{"compound": "tetragonal MgAu₅As", "space_group": "P4/mmm, tetragonal", "system": "substitutional nickel impurity at the gold site (Ni_Au) (10-fold site), substitution level 1/20", "method": "r2SCAN", "unit-cell parameter a [angstrom]": 4.101, "cell length c [angstrom]": 7.619, "average distance from the dopant site to its 10 nearest neighbors [angstrom]": 2.723, "volumetric strain based on volume per atom [%]": -1.520}
{"compound": "monoclinic In₂Ga₃Al₂N₇", "space_group": "Cm, monoclinic", "system": "substitutional silicon impurity at the gallium site (Si_Ga) (site 3 of 3), with 16.7% silicon", "method": "r2SCAN", "unit-cell parameter a [angstrom]": 10.76, "unit-cell parameter b [angstrom]": 3.231, "cell length c [angstrom]": 9.778, "average distance from the dopant site to its 4 nearest neighbors [angstrom]": 1.791, "volumetric strain based on volume per atom [%]": -0.606}
{"compound": "trigonal SiP", "space_group": "P3̄m1, trigonal", "system": "substitutional germanium impurity at the silicon site (Ge_Si), substitution level 1/18", "method": "r2SCAN+D3(BJ)", "unit-cell parameter a [angstrom]": 3.530, "cell length c [angstrom]": 7.611, "average distance from the dopant site to its 4 nearest neighbors [angstrom]": 2.337, "volumetric strain based on volume per atom [%]": 0.348}
{"compound": "rhombohedral Ga₇P₃As₄", "space_group": "R3, rhombohedral", "method": "r2SCAN", "unit-cell parameter a [angstrom]": 10.42, "cell length c [angstrom]": 9.651}
{"compound": "orthorhombic Ga₅AlP₄Sb₂", "space_group": "Pmm2, orthorhombic", "system": "substitutional nitrogen impurity at the phosphorus site (N_P) (next to 4 Ga), substitution level 1/8", "method": "r2SCAN", "unit-cell parameter a [angstrom]": 3.959, "unit-cell parameter b [angstrom]": 11.90, "cell length c [angstrom]": 5.592, "average distance from the dopant site to its 4 nearest neighbors [angstrom]": 2.042, "volumetric strain based on volume per atom [%]": -4.110}
{"compound": "orthorhombic IrIn₂O₆", "space_group": "Pnnm, orthorhombic", "method": "r2SCAN", "unit-cell parameter a [angstrom]": 4.976, "unit-cell parameter b [angstrom]": 5.472, "cell length c [angstrom]": 8.704, "density [g/cm³]": 7.257, "mean nearest-neighbour distance [angstrom]": 1.964, "shortest nearest-neighbor distance [angstrom]": 1.909}
{"compound": "monoclinic LaMnF₅", "space_group": "C2/c, monoclinic", "method": "HSE06", "remark": "not the ground state", "unit-cell parameter a [angstrom]": 9.516, "unit-cell parameter b [angstrom]": 6.988, "cell length c [angstrom]": 8.059}
{"compound": "orthorhombic Sr₃Pd", "space_group": "Cmcm, orthorhombic", "method": "r2SCAN", "unit-cell parameter a [angstrom]": 4.287, "unit-cell parameter b [angstrom]": 14.13, "cell length c [angstrom]": 10.46}